Computed values

The band of the Al-O stretch of OH bonded to two Al and Hf (one mode per cell) at the reacting site after the step O-H* + HfI4 → O-HfI3* + HI on hydroxylated α-Al2O3(0001) with a bridging OH density of 15.3 nm⁻² (A_cell = 1.4 nm²) was studied in DFT-PBEsol (remark: not checked against measurements; the product may have lower forms; less sure, as it couples to atoms that were held), where its IR band intensity per simulation cell (electric field along the surface normal) equals 35 km/mol. The band of the rock of GeH2 bonded to two Ge (mixed with the rock of GeH2 bonded to Ge; one mode per cell) at the reacting site after the step Ge2H6(g) → Ge2H5* + H* (at neighbouring atoms of two dimers in one row (bare Si and bare Ge)) on Si(001)-2×1 surface without adsorbates (A_cell = 2.4 nm²) was studied in rev-vdW-DF2 (remark: not checked against measurements; the product may have lower forms; less sure, as it couples to atoms that were held), where its IR band intensity per simulation cell (electric field along the surface normal) equals 0.0 km/mol. The band of the rock of SiH3 bonded to O (2 modes per cell) at the reacting site after the step O-H* + SiH3(NiPr2) → O-SiH3* + HNiPr2 on Q³ α-cristobalite SiO2(101) surface (4.9 SiOH nm⁻²) (A_cell = 1.6 nm²) was studied in rev-vdW-DF2 (remark: not checked against measurements; another conformer than in r2SCAN+rVV10; the product may have lower forms; less sure, as it couples to atoms that were held), where its IR band intensity per simulation cell (electric field along the surface normal) equals 0.4 km/mol. Within r2SCAN+rVV10, the band of the bend of CH bonded to two C and Mo (the lower in wavenumber of 2 such; one mode per cell) at the reacting site before the step C5H5* + H* → CpH (earlier: CpH dissociates at a bond to H) on clean Mo(110) (A_cell = 1.1 nm²) (remark: not checked against measurements) is found to have an IR band intensity per simulation cell (electric field along the surface normal) of 6.6 km/mol. The band of the torsion of OH bonded to Hf (mixed with the Hf-O stretch of OH bonded to Hf; one mode per cell) at the reacting site before the step OH* + MeSO3H → O3SMe* + H2O on hydroxylated m-HfO2(-111) with 2.3 terminal and 2.3 bridging OH groups per nm² (A_cell = 1.3 nm²) was studied in DFT-PBEsol (remark: not checked against measurements; rough, from few k-points), where its in-plane infrared intensity I_x + I_y per cell equals 45 km/mol. The band of the antisymmetric N-H stretch of weakly hydrogen-bonded NH2 bonded to Si (one mode per cell) at the reacting site after the step N-H* + Hf(NMe2)4 → N-Hf(NMe2)3* + HNMe2 on (10-10) surface of β-Si3N4 bearing 4.5 NH2 and 4.5 NH per square nanometer (A_cell = 1.3 nm²) was studied in DFT-PBEsol (remark: not checked against measurements; the product may have lower forms), where its IR band intensity per simulation cell (electric field along the surface normal) equals 2.6 km/mol. The band of the C-H stretch of CH bonded to two C and two W (mixed with the C-H stretch of CH bonded to two C and W; 2 modes per cell) at the reacting site after the step RuCp2 → Ru(C5H5)* + C5H5* on clean W(110) (A_cell = 1.1 nm²) was studied in r2SCAN+rVV10 (remark: not checked against measurements; the product may have lower forms), where its IR band intensity per simulation cell (electric field along the surface normal) equals 0.1 km/mol. The band of the O-H stretch of OH bonded to Ga and Mo (one mode per cell) at the reacting site before the step O-H* + O-MoO2Cl* → (O)2MoO2* + HCl (earlier: MoO2Cl2 binds at O-H and loses Cl as HCl) on amorphous InGaZnO4 with 6.9 OH per nm² (1.2 nm² cell) was studied in DFT-PBEsol (remark: not checked against measurements; one small patch, and a learned potential made the glass; rough, from few k-points), where its in-plane infrared intensity I_x + I_y per cell equals 16 km/mol.